Ra2BaUO6 (P21/c) by r²SCAN => bulk modulus 89 GPa